Calculated properties

Formula & Method & Remark & Result \\
\hline
free-standing 2H-phase MoS$_2$ monolayer with one S atom replaced by NO & rev-vdW-DF2 & the same atoms are lower as another defect; a lower bound, as the guest's own compounds aren't counted; not checked against measurements & formation energy when neutral (Mo-rich, with N from N2 gas and O from O2 gas) -0.18 eV; formation energy when neutral (S-rich, with N from N2 gas and O from O2 gas) 1.15 eV \\
adatom of H on free-standing monolayer WS2 (2H) under 2% biaxial tension & rev-vdW-DF2 & not checked against measurements & formation energy when neutral (from H2 gas) 1.84 eV \\
free-standing 2H-MoSe$_2$ monolayer with O replacing one Se atom and a neighbouring Se atom missing from the same plane & rev-vdW-DF2 & not checked against measurements & formation energy when neutral (from O2 gas and solid Se) 0.98 eV \\
B_S point defect in suspended monolayer 1T-HfS$_2$ & rev-vdW-DF2 & depends on the cell's size; a lower bound, as the guest's own compounds aren't counted; not checked against measurements & formation energy when neutral (Hf-rich, with B from α-B) 2.87 eV; formation energy when neutral (S-rich, with B from α-B) 5.23 eV \\
B_Se point defect in suspended monolayer 1T-PtSe$_2$ & hybrid DFT (HSE06) & depends on the cell's size; a hybrid suits the metal reservoir poorly; a lower bound, as the guest's own compounds aren't counted; not checked against measurements & formation energy when neutral (Pt-rich, with B from α-B) 1.70 eV; formation energy when neutral (Se-rich, with B from α-B) 2.48 eV \\
Na on Sn's site in free-standing monolayer 1T-SnS2 & rev-vdW-DF2 & the same atoms are lower as another defect; not checked against measurements & formation energy when neutral (from bcc Na and α-Sn) 1.82 eV \\
an adatom of W on free-standing monolayer 2H-WSe2 & r2SCAN+rVV10 & the same atoms are lower as another defect; not checked against measurements & formation energy when neutral (from bcc W) 6.44 eV; formation energy when neutral (W-rich) 6.44 eV; formation energy when neutral (Se-rich) 8.07 eV \\
Ni-for-N substitution in a suspended h-BN monolayer & rev-vdW-DF2 & a lower bound, as the guest's own compounds aren't counted; not checked against measurements & formation energy when neutral (B-rich, with Ni from fcc Ni) 4.90 eV; formation energy when neutral (N-rich, with Ni from fcc Ni) 7.45 eV \\
substrate-free 1L 2H-MoTe$_2$ with one K adatom & rev-vdW-DF2 & depends on the cell's size; a carrier spreads over the cell; not checked against measurements & formation energy when neutral (from bcc K) -0.50 eV \\